First-principles data

r2SCAN+rVV10 run on bare AlAs(001)-c(4×4)β, reaction PH2C(CH3)3(g) → PHC(CH3)3* + H* (dissociative adsorption) at the two atoms of one dimer (bare As and bare As), dimer at the middle position of its block, surface cell of 1.28 nm² (remark: other bonds change too) finished: newly formed P–As bond distance in the final state = 2.40 angstrom, newly formed H–As bond distance in the final state = 1.52 angstrom
r2SCAN molecular dynamics run on clean Si(100)-p(2×2) (buckled dimers) + 10.2 Cl/nm², one impact of a neutral 15 eV Ar atom, along the surface normal, aimed 0.1 Å off the outermost atom (Cl), line of flight 0.10 Å from Cl located 1.0 Å above the top and 1.68 Å from Si at the top, substrate at 0 K (remark: not checked against measurements; one trajectory, not a mean) finished: number of unrestored bonds in the slab between the remaining atoms, after relaxing = 3, number of bonds formed anew between the slab's remaining atoms, relaxed structure = 2
rev-vdW-DF2 run on Mo(PF3)6 on Si-terminated tetragonal MoSi2(112) with 1.2 N(CH3)2 nm⁻² preadsorbed, surface cell area 1.65 nm² (remark: this method missed its lab check on clean surfaces) finished: energy of adsorption (negative = exothermic) = -0.60 eV, adsorption energy penalty vs. the clean surface (positive = weaker binding) = -0.08 eV
ωB97M-V//r2SCAN+rVV10 run on bare NiO(100), reaction Ni* + B(CH3)3(g) → [1 B in Ni's place, with 1 CH3 adsorbed]* + Ni(CH3)2(g) at a top Ni atom (originally bonded to 5 O), 1.38 nm² cell (remark: not checked against measurements; another spin state is close in energy) finished: conversion energy ΔE_conv = 2.87 eV
BEEF-vdW on rescaled rev-vdW-DF2 geometries run on adatom of phosphorus on the PtSi(011) surface terminated by silicon atoms, axes b < a < c, 1.3 P atoms/nm², most stable site (remark: the same calculation in rev-vdW-DF2 missed its lab check on pure metals) finished: adsorption energy for PH3(g) + * → P* + 3/2 H2(g) (negative if exothermic) = -0.23 eV
r2SCAN on HSE06 geometries run on α-quartz SiO2 (space group P3_221, No. 154), Hf-Hf pair (Hf(Si)–Hf(Si)), charge +1, spin 1/2, about C1 symmetry, nucleus: Hf with 4 O at 1.90 to 2.08 Å, part of the defect, 2.08 Å from the atom with the most spin finished: net unpaired spin inside the atomic Voronoi polyhedron = -0.006 electrons
PBEsol on r2SCAN+rVV10 geometries run on polar o-phase (Pca21) Hf0.5Zr0.5O2 (011) film with 8 layers of metal ions and vacuum on both sides, polar axis: c, ordering: alternate Hf and Zr planes, adsorbate loading per face: 3 HCl per 37 Å² (remark: not checked against measurements; includes the effect of the field from its faces' net charge; the bare film is only metastable; it may have no barrier to the lower form; only metastable) finished: ΔE per adsorbed HCl with respect to the clean film (negative when adsorption is favored) = -1.393 eV
PBEsol on rescaled r2SCAN geometries run on Cu2Al3 (space group P-3m1, No. 164), isolated [10-10] nanowire with a diameter of 0.62 nm, made, modeled as a periodic Al9Cu6 cell of 15 atoms (remark: this method missed its lab check on elements' work functions; run without spin, though it may be magnetic) finished: work function Φ = 4.34 eV
LAK with a full core hole on r2SCAN geometries run on amorphous ternary oxide containing indium and gallium in a mole ratio of 1 to 2, O atom (neighbours Ga at 1.93 Å (which has 5 O), Ga at 2.04 Å (5 O), In at 2.28 Å (6 O), In at 2.32 Å (6 O)), sample 4, generated by quenching, no defect introduced, smeared by 1 eV, energy axis anchored to the peak position measured for ZnO (remark: not checked against measurements; a learned potential made the glass) finished: cross section at the 1st of 3 maxima in the O K-edge NEXAFS spectrum = 1.28 Mb, σ_peak (O K-edge, 2nd of 3 peaks) = 0.81 Mb, O K-edge NEXAFS cross section at the 3rd of 3 maxima = 0.39 Mb
PBEsol run on C (space group Fd-3m, No. 227), Pt(i) diffusion, path: the lowest for long-range travel, charge 0 finished: migration barrier = 4.58 eV
DD-RSH-CAM run on ordered Mg0.5Zn0.5O (space group Pmc2_1, No. 26), Pb on the Mg site (Pb(Mg)), alloy with ordered site occupancies finished: nearest-neighbour distance dNN of Pb (neighbour: O), charge +2 = 2.03 angstrom, lead displacement from the lattice site in the +2 charge state = 0.06 angstrom, nearest-neighbour distance dNN of Pb (neighbour: O), charge +1 = 2.16 angstrom, lead displacement from the lattice site in the +1 charge state = 0.02 angstrom, nearest-neighbour distance dNN of Pb (neighbour: O), charge 0 = 2.24 angstrom, lead displacement from the lattice site in the 0 charge state = 0.16 angstrom
RPBE at r2SCAN's lattice run on alpha-quartz GeO2 (space group P3121), F on O's site next to interstitial H, charge 0, C1 symmetry finished: bond length r(H–Ge) in the defect centre = 1.493 angstrom, bond length r(F–Ge) in the defect centre = 1.763 angstrom
ωB97M-V/C-PCM//B3LYP-D4 run on the aqueous oxidation of the Si-Si bond of SiF3-Si(GeH3)3 (a cluster model of SiGe) by HO2⁻, 3 further explicit waters, etchant at 1 mol/L, an alternative to the lowest path found, multistep oxidation (remark: this method missed its lab check; rough, as a constrained structure stands in for a saddle) finished: free energy of activation ΔG_act (25 °C, max. rise from reactants or any prior minimum) = 59.8 kJ/mol
HSE06 on r2SCAN geometries run on As-doped β-Ga2O3 (C2/m, 8.33% of Ga sites substituted, 3.2×10²¹ cm⁻³), periodic neutral impurity centers of C1h symmetry, 6 O in the first coordination shell, pristine r2SCAN lattice vectors, non-SOC calculation (remark: not checked against measurements; one dopant per cell can't show mixed charge states) finished: free carriers per dopant in the host bands = 0.00
r2SCAN+rVV10 run on polar Pca2₁ Hf0.5Zr0.5O2 with cation-site fractions of 6.25% Ba and 6.25% W, unstressed, one Hf14Zr14Ba2W2O64 special quasi-random structure, single-domain, long axis labelled 1, positive 3 along the polarization relative to the fluorite parent phase (remark: not checked against measurements) finished: stiffness tensor element c44 = 75 GPa, stiffness tensor element c55 = 59 GPa, stiffness tensor element c66 = 90 GPa
harmonic transition-state theory on r2SCAN+rVV10//rev-vdW-DF2 run on reaction NiCp2* → Ni(cyclo[CCHCHCHCH])(Cp)* + H* on Ni/Si-terminated NiSi(111) precovered with 5.2 Cl per nm², surface cell area 1.54 nm² (remark: the same calculation in rev-vdW-DF2 missed its lab check on clean surfaces' barriers; the layer rearranges into a higher form than its reference, and a lower one may exist; the search may have missed a lower arrangement of the layer; may be too fast, as any rise to the separated fragments isn't counted) finished: log₁₀ of the forward rate constant kf (s⁻¹) at 200 °C = 2.9, log₁₀ of the forward rate constant kf (s⁻¹) at 300 °C = 4.8, log₁₀ of the forward rate constant kf (s⁻¹) at 400 °C = 6.1
r2SCAN-D4/SMD//B3LYP-D4 run on the aqueous cleavage of the Si-N bond of Si(CH3)(NH2)2-NHSiH3 (a cluster model of SiCN) by HF with H3PO4, 3 further explicit waters, etchant at 1 mol/L, its parts already together, associative path (remark: this method missed its lab check; probably overstates the barrier, as another protonated group would leave first; another of the molecules may react from a side branch more easily; ωB97M-V's Si-N barriers are far below those from measured etch rates) finished: free energy of activation ΔG_act (25 °C, max. rise from reactants or any prior minimum) = 40.1 kJ/mol, per-bond log10 TST rate (rate in s⁻¹) for 1 M preassociated etchant at T = 25 °C = 5.8
r2SCAN molecular dynamics run on monoclinic HfO2(-111) after fluorination to a coverage of 18.3 F/nm², one impact of a neutral 75 eV Ar atom, normal incidence at 0 K, aimed 0.1 Å off the highest Hf, the path missing an F 1.8 Å above the top by 0.54 Å and a top-level Hf by 0.10 Å (remark: one trajectory, not a mean) finished: final kinetic energy of the remaining atoms after 525 fs = 6.95 eV, increase in potential energy at the end of the 525 fs run = 16.96 eV, final energy loss to the surrounding solid through damping after 525 fs = 22.09 eV
rev-vdW-DF2//r2SCAN+rVV10 run on clean (110) facet of GaAs, etch step *Ga + *AsH2 + HF(g) → *Ga-F + AsH3(g) (HF turning AsH2 into AsH3; once the site has reacted with 2 HF), 1.35 nm² surface cell (remark: not checked against measurements) finished: ΔE_ads prior to reaction (< 0 when bound) = -0.29 eV, net energy change from isolated reactants to isolated products = 0.28 eV, ΔEr for the most favorable site identified (isolated reactants → isolated products) = -0.11 eV, reaction energy from separated reactants to adsorbed products = -0.59 eV
HSE06 on r2SCAN geometries run on amorphous In-Ga oxide (In:Ga = 2:1), O atom (bonded to 2 In and 1 Ga at 1.82 to 2.19 Å), defect-free, quenched sample 4 (remark: such values missed their lab check; a learned potential made the glass) finished: ¹⁷O NMR quadrupolar coupling parameter C_Q = 5.50 MHz
r2SCAN on r2SCAN+rVV10 geometries run on amorphous La2Si2O7 network, reaction Si-O + H2S → Si-SH + H-O of one molecule with one Si-O bond, for one 1.61 Å Si–O bond chosen for a low-energy transition state, attacked Si bonded to 4 O, leaving O bonded to 1 Si and 2 La at 99° and 109° to that bond (remark: barely checked against measurements; a learned potential made the glass; other bonds change too; probably about 0.2 eV too low, to judge by coupled cluster on molecules; the search is unsure in glasses with a metal; includes the molecule's move from another atom, where it may react more easily; the attacked bond doesn't fully break) finished: barrier height from the molecule's lowest-energy configuration adjacent to the bond = 0.51 eV
PBEsol run on CuZn (space group Pm-3m, No. 221), fully relaxed (110)[1-11] shear deformation (remark: the same calculation in r2SCAN missed its lab check; so low a stress is rough, and there may be a later peak) finished: ideal shear strength (first maximum of the true stress) = 0.48 GPa
optB88-vdW//rev-vdW-DF2 run on reaction Mo(CH2CHCH2)Cp(CO)2* → MoCp(CO)2* + CH2CHCH2* on Mo(110) precovered with 9.1 NH per nm², surface cell area 1.75 nm² (remark: the same calculation in rev-vdW-DF2 missed its lab check on clean surfaces' barriers; the layer has a lower arrangement that the search missed; the layer rearranges into a higher form than its reference, and a lower one may exist; the barrier may be far too high, as the top wasn't joined to the reactant; no saddle, as the path falls straight to the products) finished: maximum energy along the proposed reaction path, relative to the adsorbed reactant = 0.35 eV, Ea,app along the proposed path (gas-phase reactant as reference) = -2.34 eV
optB88-vdW on rev-vdW-DF2 geometries run on uncoated rutile-phase TiO2(110), ordered monolayer of the carboxylic acid C13H10O2 (R-COOH → RCOO* + H*, R = biphenyl-4-yl, H* on a surface anion), packing density 2.61 molecules/nm², 1 per supercell (remark: not checked against measurements; sensitive to the slab's thickness) finished: reaction energy per molecule relative to the uncoated surface and gas-phase molecules (negative = favorable) = -2.56 eV
harmonic transition-state theory on rev-vdW-DF2 run on the reaction Ru(CH2C(CH)CH2)(CO)3* → Ru(CO)3* + CH2C(CH)CH2* on Al/Ru-terminated RuAl(110) (remark: this method missed its lab check on barriers; the barrier may be far too high, as the path may not begin at the reactant's lowest pose) finished: log₁₀(k_−1/s⁻¹), reverse step, per site with θ = 1 for each reacting adsorbate, T = 300 °C = 9.2
B3LYP-D4/C-PCM run on Ti–N bond cleavage in Ti(OH)3-NHTi(OH)3 (a cluster model of an oxidized titanium nitride surface) by H2SO4 in aqueous solution, 3 more waters included explicitly, 1 mol dm⁻³ etchant with its components already associated, metal first takes up the new ligand (remark: this method missed its lab check; the metal has fewer neighbors than in many solids, so may react far more easily than its film; the metal may hold too few waters; ωB97M-V's barriers on metals are below measured ones; forms with a further bridge, which can be much lower, were left out) finished: Gibbs free energy at 25 °C of the upper point relative to the lower point (points taken from the ωB97M-V barrier) = 36.6 kJ/mol
r2SCAN+rVV10//rev-vdW-DF2 run on an adlayer of atomic Si on Al/Cu-terminated η2-CuAl(001) (axes b < c < a), 1.23 nm² cell (remark: not checked against measurements) finished: E_f per adsorbate at 0.8 nm⁻² (average, referenced to SiH4(g) and H2(g)) = -0.29 eV, E_f per adsorbate at 2.4 nm⁻² (average, referenced to SiH4(g) and H2(g)) = -0.19 eV, E_f per adsorbate at 4.1 nm⁻² (average, referenced to SiH4(g) and H2(g)) = -0.15 eV, E_f per adsorbate at 10.6 nm⁻² (average, referenced to SiH4(g) and H2(g)) = 0.02 eV, E_f per adsorbate at 12.2 nm⁻² (average, referenced to SiH4(g) and H2(g)) = 0.03 eV, E_f per adsorbate at 14.6 nm⁻² (average, referenced to SiH4(g) and H2(g)) = 0.04 eV
rev-vdW-DF2 run on reaction Ti(CH2)* → Ti* + CH2* on Si/Ti-terminated C54-TiSi2(131) (axes a < b < c) finished: length of the breaking Ti-C bond in the transition state = 2.95 angstrom, magnitude of the imaginary frequency at the transition state in the rigid-slab approximation = 25 cm^-1, Bader charge on the adsorbate in the transition state (net) = -0.42 e, zero-point energy correction to the forward activation energy = -0.03 eV
r2SCAN run on amorphous ternary oxide containing indium and zinc in a mole ratio of 5 to 1, O atom (neighbours In at 2.09 Å (which has 5 O), In at 2.21 Å (5 O), In at 2.25 Å (5 O), In at 2.29 Å (6 O); 2.47 Å from the defect) at an O vacancy with one H 3.4 Å away (charge -1; as H on metal; the missing O was bonded to 3 In and 1 Zn; the metals nearest to the vacant site are In at 1.7 Å, In at 2.0 Å, In at 2.4 Å, In at 2.5 Å and Zn at 3.7 Å) (remark: not checked against measurements; a learned potential made the glass; the structure isn't a minimum in HSE06; it may ionize in a larger cell; metals trap two of the electrons, and in HSE06 such forms are almost never as stable as charge +1; without the cell's charged background, about 0.2 eV higher per unit of positive charge; with the core hole its sign may differ) finished: initial-state O 1s core-level binding energy shift relative to the O average in the defect-free film = 0.22 eV, O 1s binding energy shift in the initial-state approximation, relative to the same atom without the defect = 0.58 eV
HSEsol run on bixbyite In2O3, Zn-H pair (Zn(In)–H(i)), charge-state-specific ground-state geometry (remark: not checked against measurements) finished: charge-state +1 relaxation volume, Fermi level pinned to the valence band edge = 0.0 Å³, defect relaxation volume in charge state +1 at EF = E_CBM = 5.6 Å³
HSE06 on r2SCAN geometries run on In-Ga-Zn oxide (amorphous, 1:3:6 metal atomic ratio), Zn atom (bonded to 4 O; to 5 O without the defect; 2.52 Å from the defect) at an O vacancy (charge +2; the missing O was bonded to 2 Ga and 1 Zn; nearest metals Ga at 2.0 Å, Zn at 2.5 Å, Zn at 3.1 Å, Ga at 3.2 Å and Zn at 3.4 Å) (remark: such values missed their lab check; a learned potential made the glass; includes a lasting rearrangement of the glass; the sign means little, as η is near 1) finished: C_Q(⁶⁷Zn) = -18.8 MHz
PBE0-D3(BJ) on r2SCAN+rVV10 geometries run on borophosphosilicate glass with three B and two P to 14 Si (modelled as Si28B6P4O75), reaction B-O + HBr → B-Br + H-O of one molecule with one B-O bond, at one 1.37 Å bond picked for a low transition state, with the attacked B bonded to 3 O, and the leaving O to 1 B and 1 Si at an angle of 118° to the bond (remark: not checked against measurements; the glass is a bond-switching model) finished: relative energy ΔE of the reactant complex (free gas + empty glass = 0) = -0.42 eV